First-principles data

Cs2Mg(SeO3)2 (R-3m) was studied in DFT (r2SCAN), where its electron density of states mass equals 10 m_e, its effective density of conduction states at 300 K equals 8.2e+20 per cm³, its distance to the next conduction band equals 0.21 eV, its hole mass equals 8.5 m_e, its hole density of states mass equals 24 m_e and its effective density of valence states at 300 K equals 3e+21 per cm³.
PbPt2Yb2 (P4/mbm) was studied in DFT (r2SCAN), where its plasma frequency equals 3.17 eV, its rms Fermi velocity equals 2.72 ×10⁵ m/s, its resistivity times mean free path equals 15.4 ×10⁻¹⁶ Ω m², its lowest plasma frequency equals 3.04 eV, its highest plasma frequency equals 3.24 eV and its resistivity times mean free path along best axis equals 14.9 ×10⁻¹⁶ Ω m².
Ga2Ag3Mg3 (P-62m) was studied in DFT (r2SCAN), where its field gradient Vzz (Mg) equals 0.68 ×10²¹ V/m², its field gradient's asymmetry (Mg) equals 0.16, its quadrupole coupling size (Mg) equals 3.28 MHz, its highest NQR line (Mg) equals 0.978 MHz, its field gradient Vzz (Ag) equals 8.88 ×10²¹ V/m² and its field gradient's asymmetry (Ag) equals 0.14.
Within DFT (r2SCAN), ZnPt3La4 (Pmm2) is found to have a volume of 25.9 Å³/atom.
Within r2SCAN+rVV10, InHg2Cl (Cmcm) is found to have a quadrupole coupling size (Cl) of 1.36 MHz and a highest NQR line (Cl) of 0.776 MHz.
Ni2LuB2 (C2/c) was studied in DFT (r2SCAN), where its unscreened plasma energy of free electrons equals 3.54 eV, its least unscreened plasma energy over polarisations equals 2.70 eV, its lowest plasmon equals 17.23 eV, its plasmonic quality −ε1/ε2 at 633 nm equals 0.10, its sunlight absorbed by an opaque piece equals 44 % and its daylight through a 10 nm film equals 29 %.
TiCs2P2 (Ibam) was studied in hybrid DFT (HSE06), where its calculated band gap equals 0.99 eV.
ReCa2RbN4 (Pmn2_1) was studied in DFT (r2SCAN), where its nearest neighbours (Re–N) equals 1.82 Å, its nearest neighbours (Ca–N) equals 2.35 Å and its nearest neighbours (Rb–N) equals 2.86 Å.
rubidium hexafluorohafnate (P-3m1) was studied in DFT (r2SCAN), where its elastic constant (C11) equals 50.9 GPa, its elastic constant (C12) equals 20.0 GPa, its elastic constant (C13) equals 18.3 GPa, its elastic constant (C33) equals 40.6 GPa, its elastic constant (C44) equals 15.7 GPa and its elastic constant (C14) equals -2.2 GPa.
AuYSi (Immm) was studied in DFT (r2SCAN), where its electrons per atom (filled shells, Y 4d) equals 2.1, its band centre from the Fermi level (filled shells, Y 4d) equals -2.84 eV, its electrons per atom (filled shells, Au 5d) equals 9.5, its band centre from the Fermi level (filled shells, Au 5d) equals -5.62 eV, its electrons per atom (filled shells, Si 3p) equals 3.2 and its band centre from the Fermi level (filled shells, Si 3p) equals -3.43 eV.
Within DFT (r2SCAN), AlIn4Sc5 (P4/mmm) is found to have a field gradient Vzz (Al) of -2.51 ×10²¹ V/m², a field gradient's asymmetry (Al) of 0.00, a quadrupole coupling size (Al) of 8.90 MHz and a highest NQR line (Al) of 2.67 MHz.
Within DFT (r2SCAN), Pt8Ga2Sn (C2/m) is found to have a states at the Fermi level per eV per atom of its element (Pt 5d) of 0.48, a states at the Fermi level per eV per atom of its element (Ga 4s) of 0.061, a states at the Fermi level per eV per atom of its element (Ga 4p) of 0.20, a states at the Fermi level per eV per atom of its element (Sn 5s) of 0.10 and a states at the Fermi level per eV per atom of its element (Sn 5p) of 0.20.
Tl3KCs2Cl6 (C2/m) was studied in hybrid DFT (HSE06), where its calculated least direct gap equals 4.73 eV, its calculated band gap with spin-orbit coupling equals 4.26 eV and its calculated least direct gap with spin-orbit coupling equals 4.49 eV.
Rh2ZnSi (P4/mmm) was studied in DFT (r2SCAN) (remark: metallic, and in good metals electrons carry most of the heat), where its bulk over shear modulus equals 2.64, its longitudinal sound speed equals 5.73 km/s, its transverse sound speed equals 2.87 km/s, its mean sound speed equals 3.22 km/s, its Debye temperature equals 408 K and its minimum lattice thermal conductivity equals 1.2 W/(m K).
Within DFT (r2SCAN), Co2Pd (I4/mmm) is found to have a calculated band gap of 0.00 eV.
Within r2SCAN+rVV10 shifted to the HSE06 gap, Ga2Cd3Te6 (C2) is found to have a calculated onset above band gap of 0.08 eV, an onset of direct absorption at 10 per μm of 2.52 eV, a direct absorption at 589 nm of 4.5 per μm and an efficiency of an ideal solar cell 0.5 μm thick by direct absorption of 28.0 %.
AgMgSc (Pnma) was studied in DFT (r2SCAN), where its unscreened plasma energy of free electrons equals 3.16 eV, its least unscreened plasma energy over polarisations equals 2.65 eV, its lowest plasmon equals 11.58 eV, its plasmonic quality −ε1/ε2 at 633 nm equals 0.94, its sunlight absorbed by an opaque piece equals 34 % and its daylight through a 10 nm film equals 39 %.
CoPdCl4 (C2/c) was studied in r2SCAN+U+rVV10, where its mean Bader charge (Co) equals 1.26 e, its mean Bader charge (Pd) equals 0.69 e and its mean Bader charge (Cl) equals -0.49 e.
Within DFT (r2SCAN), ZnHf2Si (P2_1/m) is found to have a states at the Fermi level per eV per atom of its element (Hf 5d) of 0.86, a states at the Fermi level per eV per atom of its element (Zn 3d) of 0.028 and a states at the Fermi level per eV per atom of its element (Si 3p) of 0.085.
Zr2CrIn2Se6 (C2/m) was studied in r2SCAN+rVV10, where its elastic constant (C44) equals 8.2 GPa, its elastic constant (C55) equals 24.0 GPa, its elastic constant (C66) equals 14.8 GPa, its elastic constant (C15) equals -11.7 GPa, its elastic constant (C25) equals 5.9 GPa and its elastic constant (C35) equals -1.2 GPa.
Within r2SCAN+U+rVV10, Fe2HgBr8 (C2/m) is found to have a sizes of spin moments (with spin-orbit coupling, Fe) of 3.85 μB and a sizes of spin moments (with spin-orbit coupling, Br) of 0.13 μB.
Within DFT (r2SCAN), Ga3In2 (Fdd2) is found to have a width of hyperbolic range of 0.00 eV and a mean interband ε2 from 800 to 2500 nm of 109.
V2AcCs3S8 (P-3m1) was studied in r2SCAN+rVV10, where its hole mass (in the ab plane) equals 1.8 m_e and its hole mass (along c) equals 2.3 m_e.
Within hybrid DFT (HSE06), C11H12O2 (P-1) is found to have a calculated least direct gap of 4.20 eV and a calculated band gap with spin-orbit coupling of 4.11 eV.
Within DFT (r2SCAN), Ga2Zn3Y (Immm) is found to have an interband ε2 (0.5 eV) of 33, an interband ε2 (0.75 eV) of 36, an interband ε2 (1 eV) of 42, an interband ε2 (1.25 eV) of 37, an interband ε2 (1.5 eV) of 41 and an interband ε2 (2 eV) of 38.
NbRh3Sr8O16 (I-42m) was studied in DFT (r2SCAN), where its electrons per atom (filled shells, Rh 4d) equals 7.0, its band centre from the Fermi level (filled shells, Rh 4d) equals -3.18 eV, its electrons per atom (filled shells, Nb 4d) equals 2.7, its band centre from the Fermi level (filled shells, Nb 4d) equals -5.10 eV, its electrons per atom (filled shells, O 2p) equals 5.1 and its band centre from the Fermi level (filled shells, O 2p) equals -3.16 eV.
Zr4TiBi (C2/c) was studied in DFT (r2SCAN), where its mean Bader basin volume (Zr) equals 21.7 Å³, its mean Bader basin volume (Ti) equals 18.9 Å³ and its mean Bader basin volume (Bi) equals 32.9 Å³.
Zn6Ag6Ca (Immm) was studied in DFT (r2SCAN), where its nearest neighbours (Zn–Zn) equals 2.57 Å, its nearest neighbours (Ag–Zn) equals 2.69 Å, its nearest neighbours (Ag–Ag) equals 2.77 Å and its nearest neighbours (Ca–Ag) equals 3.14 Å.
Pu2PaYN4 (P2/m) was studied in DFT (r2SCAN), where its states at Fermi level with spin-orbit coupling equals 0.26 per eV per atom.
Sn3GaSr2 (Pmm2) was studied in DFT (r2SCAN), where its absorption of a small sphere in water (400 to 700 nm) equals 14 μm²/μm³ and its absorption of a small sphere in water (700 to 1350 nm) equals 10 μm²/μm³.
Within DFT (r2SCAN), Ag2Mg3Y3 (P-62m) is found to have a nearest neighbours (Y–Ag) of 3.04 Å and a nearest neighbours (Mg–Ag) of 3.10 Å.
Within DFT (r2SCAN), Ru4CaSi2 (Cmmm) is found to have a permittivity at 633 nm (ε1) of 12 and a permittivity at 633 nm (ε2) of 35.